Computed values

[r2SCAN] ZrHf4C2N3 [#12]: energy of formation = -1.65 eV per atom
[PBEsol+DMFT] PdAsS [P213]: largest lasting moment of a d shell in the paramagnet = 0.040 μB, largest instantaneous moment of a d shell = 0.882 μB, mass enhancement of the quasiparticles = 1.051
[HSE06] CoB [#141]: density of states within about 0.2 eV of the Fermi level = 0.280 states/eV per atom
[optPBE-vdW] Sn4TaSe10 [#164]: density of states within about 0.4 eV of the Fermi level = 0.206 states/eV per atom
[r2SCAN] Sc2S2Se [Immm]: hole mass (harmonic mean over directions) = 0.353 m_e
[HSE06] SnPb5S3Se3 [#156], As atom occupying a S lattice site (As_S) (site 2 of 3), doped with 8.33% arsenic: calculated widest gap near the Fermi level = 0.461 eV, calculated gap between filled and empty levels = 0.000 eV
[HSE06] GaZnFe4 [#12], (110) surface, t_film = 3.5 Å (remark: doubtful: it includes the strain energy of another functional's geometry): surface energy = 2.01 J/m²
[BEEF-vdW] NiPtFe2 [#139], (100) surface, t_film = 5.5 Å (remark: doubtful: it includes the strain energy of another functional's geometry): surface energy = 2.19 J/m²